r²SCAN+U+rVV10 run on Mn(SO4)2 (C2/m, no. 12), (110)-oriented surface, O termination above O and S finished: outer atoms move out from slab middle (O) = 0.01 Å